First-principles data

Within binary-encounter-Bethe (BEB) theory on Hartree-Fock orbitals with an ωB97M-V threshold, gaseous CF3OCF3 (name: bis(trifluoromethyl) ether) is found to have a peak total electron-impact ionization cross section of 9.14 Å².
Within ωB97M-V/SMD//B3LYP-D4, the aqueous-phase attack of the OH⁻ ion that cleaves the Si–N bond of Si(NH₂)(OH)₂-NHSiH₃ (a cluster representing silicon nitride) (1 M etchant, 3 more waters treated explicitly, associative channel) (remark: this method missed its lab check) is found to have an electronic energy of the reactant complex relative to the separated reactants of -78.8 kJ/mol, an electronic energy of the first transition state relative to the separated reactants (Si-O forms) of -23.2 kJ/mol, an electronic energy of the first intermediate relative to the separated reactants (adduct) of -71.0 kJ/mol, an electronic energy of the second transition state relative to the separated reactants (H transfer) of -45.7 kJ/mol, an electronic energy of the second intermediate relative to the separated reactants (adduct) of -78.4 kJ/mol and an electronic energy of the third transition state relative to the separated reactants (H transfer) of -68.7 kJ/mol.
Within ωB97M-V//ωB97X-D3(BJ), the gas-phase dissociative ionization e⁻ + AlH3(NEtMe2) → AlH2(NEtMe2)⁺ + H + 2 e⁻ (remark: not checked against measurements) is found to have a thermochemical threshold energy at 0 K of 8.75 eV.
Within PBEsol on r2SCAN geometries, Co on C's site in WC in P-6m2 (rich limits set by the pure elements or spontaneous vacancies, ignoring other compounds) (remark: not checked against measurements) is found to have a solution energy (W-rich, Co from bulk Co) of 5.22 eV and a solution energy (C-rich, Co from bulk Co) of 5.71 eV.
A scandium dopant on a zinc site (ScZn) in rhombohedral Ga1 In1 O4 Zn1 in R3m, no. 160 (ordered cell, q = +1, no phonon-electron scattering, isotropic average) was studied in HSE06 (partly with r2SCAN force constants) + T-matrix and Boltzmann transport (remark: the same calculation in r2SCAN missed its lab check on dopants that give free carriers; the defect's scattering is probably a little low; the real, disordered material conducts heat much less well), where its threshold defect concentration (lowering the lattice thermal conductivity at 300 K by 10%) equals 2.7e+20 cm⁻³.
Within r2SCAN ΔSCF on r2SCAN+rVV10 geometries, a surface Si atom (bonded to 4 Ni and Si, and to Al of the adsorbate; 0.1 Å above the adsorbate-free surface's top heavy atom) beside reacted AlMe2Cl (split into CH3AlCl (on Ni and Si) and CH3 (on Si)) on clean NiSi(010) (Pnma setting, b the shortest axis) (at a coverage of 0.89/nm²) (remark: its lab check passed, but had no case like this; the thin slab distorts; the surface is metastable, as it has a lower form; other products may be lower) is found to have a core-level Si 2p3/2 binding energy (from the Fermi level, calibrated to one measured line) of 98.82 eV, a core-level Si 2p3/2 binding-energy shift (relative to the substrate's own line) of -0.75 eV, an initial-state part of the Si 2p3/2 shift (relative to the substrate's own line) of -0.61 eV and a final-state (screening) part of the Si 2p3/2 shift (relative to the substrate's own line) of -0.14 eV.
Within transition-state theory on HSE06-D3(BJ)//r2SCAN+rVV10 with a ωB97M-V cluster correction, the etch step (*Si)SiF3 + HF(g) + NH3(g) → *SiH + NH3(g) + SiF4(g) (HF breaking the last Si-Si back bond, with NH3 as the proton's relay; once the site has reacted with 2 HF) on H/Si(110) at a coverage of one H on every top-layer Si atom (lateral cell size: 1.25 nm²) (remark: r2SCAN+rVV10 missed its lab check on barriers) is found to have a log10 of the rate constant of crossing the barrier in s⁻¹ (from an intermediate, 25 °C) of 6.1, a log10 of the rate constant of crossing the barrier in s⁻¹ (from an intermediate, 250 °C) of 9.4 and a log10 of the rate constant of crossing the barrier in s⁻¹ (from an intermediate, 600 °C) of 11.1.
the fragmentation of an isolated ZnCl(OH) molecule into ZnCl⁻ and OH upon electron attachment was studied in PBE0-D3(BJ)//ωB97X-D3(BJ) (remark: not checked against measurements), where its thermochemical threshold energy at 0 K equals 1.91 eV.